[r²SCAN] monoclinic WTi₃Si₂Ge₂ [Pm]: a = 4.902 angstrom, lattice constant b = 3.055 angstrom, c lattice constant = 8.186 angstrom
[r²SCAN] trigonal Ge₃Si₂C [P3m1], neutral silicon antisite on the carbon site, 24-atom supercell, referenced to the pure elements: formation energy = -2.39 eV
[PBE+D3(BJ)] Tl2O [R-3m], sheet, 2 layers: calculated Eg^dir = 1.024 eV
[SCAN] orthorhombic Ti₈CN₃ [C222]: calculated bandgap energy = 0.00 eV
[GGA-PBEsol] A15 Zr3Sn [Pm-3n]: near-Fermi-level density of states (DOS, window half-width ≈ 0.4 eV) = 1.281 states/eV per atom
[r²SCAN] monoclinic In₅P₄As [Cm], germanium on the phosphorus site (site 3 of 4), 1 in every 12 substituted (remark: doubtful): ΔE_sub = 1.53 eV
[GGA-PBE] orthorhombic HfO₂ (hafnium dioxide) [Pbca], (001) slab, t_film = 15.2 Å: calculated Eg^dir = 3.778 eV; vs expt.: bulk HfO2 (phase not stated): smallest direct gap 5.9 eV
[MS2] cubic Mo₃Si (trimolybdenum silicide) [Fm-3m]: near-Fermi-level density of states (DOS, window half-width ≈ 0.4 eV) = 0.701 states/eV per atom
[r²SCAN] beta-germanium(IV) nitride [P6₃/m]: ΔEf = -0.16 eV/atom; vs expt.: Ge3N4 (phase not stated): formation enthalpy -15.1 kcal/mol (298 K)
[HSE] trigonal GaAlNP [P3m1], (11-20) slab, t_film = 7.0 Å: calculated bandgap energy = 2.29 eV
[GGA-PBEsol] cuprite (dicopper oxide), zinc on the copper site, 1 in every 16 substituted: a = 4.254 angstrom, average nearest-neighbor distance at the 2-coordinate dopant site = 1.980 angstrom, ΔV_atom/V_atom = 0.652 %
[DFT-LDA] Fe₄Se₃S, ultrathin sheet (remark: doubtful): work function = 4.32 eV
[GGA-PBEsol] α-Ti [P63/mmc], (0001) surface, 11.6 Å film: surface energy γ = 2.15 J m⁻²; vs expt.: Ti (P63/mmc): mean surface energy 1.7 J/m²
[r²SCAN] orthorhombic SnSi₂Ge₃ [Imm2], (010) slab, hydrogen-terminated film, 12.1 Å thick: ionization potential = 4.28 eV
[optB88-vdW] monoclinic Cs₄As₃Cl₃ [Cm]: ΔEf = -1.25 eV/atom
[optB88-vdW] cubic NbAl₁₂ [Im-3], (001) slab, t_film = 3.8 Å: work function = 4.53 eV